[r²SCAN] ZrCoGa₂ in Cmcm: compression modulus = 149 GPa
[r²SCAN] potassium heptafluoroniobate in P2₁/c: principal EFG component Vzz at the Nb site = 6.12 ×10²¹ V/m², Nb-site field-gradient asymmetry parameter = 0.42, Nb quadrupolar coupling constant CQ (absolute value) = 47.3 MHz, highest ν_NQR(Nb) = 7.77 MHz
[r²SCAN] Ba3Pt4Zn4 in I-43m: 450 nm reflectance = 48 %, 550 nm reflectance = 53 %, 633 nm reflectance = 45 %, 650 nm reflectance = 43 %
[r²SCAN] Sc3Zr3RuBi2 in P-62m: shortest Sc–Ru distance = 2.66 Å, shortest Zr–Ru distance = 3.04 Å, shortest Sc–Bi distance = 3.05 Å
[r2SCAN+rVV10] ordered In₀.₅Al₀.₅Te in I4/mcm: crystallographic density Dx = 5.44 g/cc
[r2SCAN+U] RbMnHP₃O₁₀ in C2/c: mh at 6° to [001] = 2.8 m_e, b-axis hole mass mh,b = 3.2 m_e, hole effective mass at 6° from the normal to the bc plane = 26 m_e
[r2SCAN+rVV10] Rb₄Zr₆BCl₁₈ in C2/m: B quadrupolar coupling constant CQ (absolute value) = 0.035 MHz, highest ν_NQR(B) = 0.019 MHz
[r²SCAN] CaNiCN in P4/nmm: shortest C–N distance = 1.32 Å, shortest Ni–C distance = 2.09 Å, shortest Ca–N distance = 2.41 Å
[r2SCAN shifted to the HSE06 gap] K3LiAs2O7 in C2221: photon energy at which the direct absorption coefficient reaches 1 μm⁻¹ = 6.39 eV, theoretical excess of the optical onset over the energy gap = 0.61 eV, photon energy at which the direct absorption coefficient reaches 10 μm⁻¹ = 6.77 eV, direct optical absorption coefficient α at λ = 589 nm = 0.00 per μm, ideal solar cell efficiency for a 0.5 μm thick absorber with direct absorption only = 0.0 %
[r²SCAN] AgAu₄Zn in C2/m: mean Bader effective charge QB of Ag = 0.22 e, mean Bader effective charge QB of Au = -0.22 e, mean Bader effective charge QB of Zn = 0.66 e
[r2SCAN+rVV10] Ag₄Te₂SeS₅ in Amm2: Ag 4d PDOS at EF (states/eV/Ag atom) = 0.14, Te 5s PDOS at EF (states/eV/Te atom) = 0.002, Te 5p PDOS at EF (states/eV/Te atom) = 0.11, Se 4p PDOS at EF (states/eV/Se atom) = 0.60, S 3p PDOS at EF (states/eV/S atom) = 0.24
[r²SCAN] Zr2O in P-31m: modulus of elasticity in shear = 95.1 GPa, Young's modulus E = 240 GPa, Poisson ratio (ν) = 0.26, crystallographic density Dx = 6.91 g/cc, inverse volume compressibility = 170 GPa, universal anisotropy = 0.26